Calculated properties

## Cs₃SmSb₂ [Ibam, #72]
r2SCAN+rVV10 results
atomic volume: 50.4 Å^3/atom

## YMn₂Si₂C [P4/mmm, #123]
r2SCAN meta-GGA results
atomic volume: 13.8 Å^3/atom

## Ga₅C₄ [P-1, #2]
r2SCAN meta-GGA results
atomic volume: 14.9 Å^3/atom

## CaTh₂Sc [R-3m, #166]
r2SCAN meta-GGA results
atomic volume: 31.7 Å^3/atom